r2SCAN on HSE06 geometries gives an yttrium atom occupying an aluminum lattice site complexed with a hafnium atom occupying an aluminum lattice site in w-aluminum nitride (charge -1, spin 1, about Cs symmetry, nucleus: Y with 5 N at 2.18 to 2.97 Å, part of the defect, 2.92 Å from the atom with the most spin) a net unpaired spin inside the atomic Voronoi polyhedron of 0.354 electrons.
DD-PBE0 on HSE06 geometries predicts that a silver atom occupying a gallium lattice site in ZB gallium arsenide (charge -1, spin 1/2, about C1 symmetry, nucleus: Ag with 4 As at 2.51 to 2.55 Å, part of the defect, 2.55 Å from the atom with the most spin) (remark: sensitive to the k-mesh) has a net unpaired spin inside the atomic Voronoi polyhedron of 0.124 electrons.
r2SCAN on HSE06 geometries gives a manganese atom occupying an indium lattice site in zinc blende indium phosphide (F-43m, no. 216) (charge -1, spin 5/2, about Td symmetry, nucleus: P with 4 In at 2.55 to 2.57 Å, 6.43 Å from the atom with the most spin, mean of 12 alike) a net unpaired spin inside the atomic Voronoi polyhedron of 0.007 electrons.
DD-PBE0 on HSE06 geometries gives a rhodium atom occupying a silicon lattice site in 3C-silicon carbide (3C polytype, charge 0, spin 1/2, about C3v symmetry, nucleus: Si with 4 C at 1.86 to 1.89 Å, 3.12 Å from the atom with the most spin, mean of 3 alike) a net unpaired spin inside the atomic Voronoi polyhedron of 0.024 electrons.
DD-PBE0 on HSE06 geometries predicts that In on Sn's site next to In on Sn's site in rutile SnO2 (P42/mnm) (charge +1, spin 3/2, about C1 symmetry, nucleus: Sn with 6 O at 2.01 to 2.17 Å, 3.79 Å from the atom with the most spin) (remark: a lower, rearranged state exists; a state with opposed spins is lower; the ground state is unsure) has a net unpaired spin inside the atomic Voronoi polyhedron of -0.006 electrons.
DFT-HSE06 predicts that nickel at an interstitial site complexed with a zinc substitutional in diamond cubic silicon (Fd-3m, no. 227) (charge -1, spin 1/2, about Cs symmetry, nucleus: Si with 1 Ni at 2.32 Å, 3 Si at 2.33 to 2.36 Å and 1 Zn at 2.52 Å, 2.32 Å from the atom with the most spin, mean of 2 alike) has a net unpaired spin inside the atomic Voronoi polyhedron of 0.109 electrons, a net s-electron spin within the atom's projector augmented-wave sphere of 0.004 electrons and a p-orbital spin population in the atom's PAW sphere of 0.042 electrons.
DD-PBE0 on HSE06 geometries predicts that a vacancy of P next to interstitial H in zinc-blende GaP (F-43m) (charge -1, spin 1/2, about Cs symmetry, nucleus: Ga with 4 P at 2.36 to 2.37 Å, 3.96 Å from the atom with the most spin, mean of 2 alike) has a net unpaired spin inside the atomic Voronoi polyhedron of 0.020 electrons.
DFT-HSE06 gives a nitrogen-site vacancy complexed with a manganese atom occupying a gallium lattice site in wurtzite gallium nitride (P63mc, no. 186) (charge -1, spin 2, about C1 symmetry, nucleus: Ga with 3 N at 1.96 to 2.00 Å, 2.82 Å from the atom with the most spin) (remark: may be spin-contaminated) a net unpaired spin inside the atomic Voronoi polyhedron of -0.054 electrons, a net s-electron spin within the atom's projector augmented-wave sphere of -0.019 electrons, a p-orbital spin population in the atom's PAW sphere of -0.016 electrons and a N_d↑ − N_d↓ in the atom's PAW sphere of -0.002 electrons.
r2SCAN on HSE06 geometries gives Ta on Hf's site next to Y on Hf's site in monoclinic HfO2 (P21/c) (charge +1, spin 1/2, about C1 symmetry, nucleus: Ta with 7 O at 1.90 to 2.20 Å, part of the defect, 3.71 Å from the atom with the most spin) a net unpaired spin inside the atomic Voronoi polyhedron of -0.002 electrons.
DFT-HSE06 predicts that an aluminum atom occupying a silicon lattice site in zirconium silicate (I41/amd, no. 141) (charge 0, spin 1/2, about Cs symmetry, nucleus: Si with 4 O at 1.62 to 1.63 Å, 3.3 Å from the atom with the most spin) (remark: a lower, rearranged state exists) has a net unpaired spin inside the atomic Voronoi polyhedron of -0.001 electrons.
DD-PBE0 on HSE06 geometries gives an iridium atom occupying a zirconium lattice site in monoclinic zirconia (charge -2, spin 1/2, about C1 symmetry, nucleus: Zr with 7 O at 2.06 to 2.29 Å and 1 Ir at 2.83 Å, 2.83 Å from the atom with the most spin) (remark: this charge is never the stable one) a net unpaired spin inside the atomic Voronoi polyhedron of -0.007 electrons.
DFT-HSE06 gives Ge on La's site next to Y on La's site in hexagonal La2O3 (P-3m1) (charge 0, spin 1/2, about Cs symmetry, nucleus: La with 7 O at 2.38 to 2.78 Å, 3.93 Å from the atom with the most spin, mean of 2 alike) (remark: this charge is never the stable one) a net unpaired spin inside the atomic Voronoi polyhedron of 0.005 electrons, a N_d↑ − N_d↓ in the atom's PAW sphere of 0.002 electrons and an atomic f spin population ρ_f (PAW sphere) of 0.001 electrons.
DFT-HSE06 gives N on O's site next to interstitial H in cubic Y2O3 (Ia-3) (charge +1, spin 1/2, about C1 symmetry, nucleus: Y with 5 O at 2.19 to 2.34 Å, 1 N at 2.40 Å and 1 H at 2.66 Å, 2.4 Å from the atom with the most spin) (remark: this charge is never the stable one) a net unpaired spin inside the atomic Voronoi polyhedron of -0.001 electrons, a net s-electron spin within the atom's projector augmented-wave sphere of -0.001 electrons, a p-orbital spin population in the atom's PAW sphere of -0.001 electrons and an atomic f spin population ρ_f (PAW sphere) of 0.002 electrons.
PBEsol on HSE06 geometries gives silicon on the nitrogen site complexed with an aluminum atom occupying a silicon lattice site in β-silicon nitride (charge +1, spin 1/2, on the N site with 3 Si at a mean 1.73 Å, about C1 symmetry, nucleus: Si with 3 N at 1.70 to 1.73 Å and 1 Si at 2.21 Å, 2.21 Å from the atom with the most spin) (remark: this charge is never the stable one) a net unpaired spin inside the atomic Voronoi polyhedron of 0.032 electrons.
DFT-HSE06 predicts that an oxygen-site vacancy complexed with a lanthanum atom occupying a hafnium lattice site in HZO (Pc, no. 7) (polar orthorhombic phase, Hf and Zr in alternate (001) planes, charge -2, spin 1/2, on the O site with 2 Hf and 1 Zr at a mean 2.11 Å, about C1 symmetry, nucleus: La with 7 O at 2.33 to 2.89 Å, part of the defect, 3.53 Å from the atom with the most spin) has a net unpaired spin inside the atomic Voronoi polyhedron of 0.114 electrons, a p-orbital spin population in the atom's PAW sphere of 0.005 electrons, a N_d↑ − N_d↓ in the atom's PAW sphere of 0.046 electrons and an atomic f spin population ρ_f (PAW sphere) of 0.009 electrons.
PBEsol on HSE06 geometries gives Pd on Ti's site in rutile TiO2 (P42/mnm) (charge -1, spin 1/2, about D2h symmetry, nucleus: Ti with 6 O at 1.88 to 2.01 Å, 2.91 Å from the atom with the most spin, mean of 2 alike) a net unpaired spin inside the atomic Voronoi polyhedron of 0.024 electrons.